Calculated properties

| compound | space group | system | experimental value | theory | remark | result |
|---|---|---|---|---|---|---|
| bixbyite In2O3 | Ia-3 | hafnium atom occupying an indium lattice site (HfIn) (site 1 of 2), 1 in every 16 substituted | undoped In2O3 (Ia-3): band gap 2.61 eV (indirect) | HSE06 | - | calculated largest spacing between adjacent energy levels near the Fermi level 2.509 eV; calculated energy separation between the highest filled and lowest empty states 0.000 eV |
| Sr3LaFe4O12 | Im-3m | neutral O vacancy, 40-atom cell | - | r2SCAN | - | electronic DOS in a window of about ±0.4 eV centered on the Fermi energy 0.235 states/eV per atom; spin polarization near the Fermi level -28.93 %; maximum spin magnetic moment on a single atom 3.571 μB |
| InGa5Te4S2 | Cm | 2D slab, 3 monolayers | - | r2SCAN+D3(BJ) | - | calculated energy gap 1.35 eV |
| Ru4NiGe5 | C2/m | - | - | r2SCAN | - | mean atomic volume 13.5 Å^3/atom |
| SrTl3 | - | film with its surfaces parallel to the (111) planes, ~8 Å thick, outermost Sr replaced by Ca | - | LDA+SOC | - | electron work function 3.77 eV |
| Mg4Pt3 | R-3m | gold atom occupying a platinum lattice site (AuPt) (14-fold site), 1 in every 12 substituted | - | PBEsol | - | substitution energy E_sub 0.31 eV |
| K2HgSnSe4 (001) surface | I-42m | film 10.4 angstroms in thickness | - | r2SCAN | - | E_vac − E_CBM 5.52 eV |
| SrMg2H6 | P4/mmm | neutral vacancy on the hydrogen sublattice (VH) (site 3 of 3), 72-atom host supercell | - | r2SCAN | - | total spin moment per cell 1 μB; maximum spin magnetic moment on a single atom 0.026 μB |
| Mo2Re2S5TeSe2 | Pm | - | - | r2SCAN+D3(BJ) | - | mean atomic volume 19.3 Å^3/atom |
| Cs2SrSn2S4 | C2/m | - | - | HLE16 | doubtful | electron effective mass 0.64 m_e |
| PdSe2 | Pa-3 | Be substituting for Pd, 1 in 16 | - | PBEsol | - | substitution energy E_sub 0.22 eV |
| Ge6Si3C | Cm | tin atom occupying a germanium lattice site (SnGe) (site 3 of 6), 1 in every 18 substituted | - | r2SCAN | - | a-axis length 6.671 Å; lattice parameter b 3.851 Å; lattice parameter c 15.88 Å; mean dopant-site bond length (CN = 4) 2.520 Å; relative change in volume per atom 1.904 % |
| Ir2AuZn4 | Cmmm | neutral vacancy on the zinc sublattice (VZn) (11-fold site), 28-atom host supercell | - | HSE06 | - | electronic DOS in a window of about ±0.4 eV centered on the Fermi energy 0.278 states/eV per atom |
| Cu2GeS2Te | Imm2 | (100) surface, 3.9 Å film | - | HSE06 | - | E_vac − E_CBM 4.04 eV |
| KBiSe2 | R3m | neutral Bi vacancy, 28-atom cell, from the pure elements | - | PBEsol | - | defect formation energy 4.30 eV |
| AlIn2Se3 | P1 | sheet, 2 layers | - | TM | - | E_vac − E_CBM 3.96 eV |
| Al7P5As2 | R3m | tellurium atom occupying an arsenic lattice site (TeAs) (site 1 of 2), 1 in every 8 substituted | - | r2SCAN | - | substitution energy E_sub 1.47 eV |
| CaLaCuGa | F-43m | (110) surface, 10.2 Å film | - | PBEsol | - | electronic DOS in a window of about ±0.2 eV centered on the Fermi energy 0.636 states/eV per atom |
| CoNi3 | P4/mmm | - | CoNi3 (Fm-3m): ordered moment 1.9 μB (for Co, neutron diffraction) | PBEsol | - | C12 89.32 GPa; C13 178.6 GPa; C33 333.6 GPa; C44 157.8 GPa; maximum spin magnetic moment on a single atom 1.688 μB; Poisson's ratio (Hill) 0.284 |
| CaCu4In | F-43m | neutral vacancy on the copper sublattice (VCu), 24-atom host supercell | - | PBEsol | - | electronic DOS in a window of about ±0.4 eV centered on the Fermi energy 0.451 states/eV per atom |
| HgGa2Se2 | - | (010) film, about 9 Å thick ({11-20} on the underlying hexagonal axes), with Te for the outermost Se | - | r2SCAN | - | E_vac − E_CBM 4.12 eV |
| Mg2LaZn4 | I4/mmm | - | - | r2SCAN+SOC | doubtful | electronic DOS in a window of about ±0.2 eV centered on the Fermi energy 0.374 states/eV per atom |
| NiAu | - | film with its surfaces parallel to the (001) planes, ~14 Å thick, outermost Au replaced by Ag | - | HSE06 | - | net magnetic moment μ 0.38 Bohr magnetons per atom |
| Na2LiLu3Rh3Sb3 | Imm2 | - | - | WC | doubtful: it includes the strain energy of another functional's geometry | E_form -0.65 eV per atom |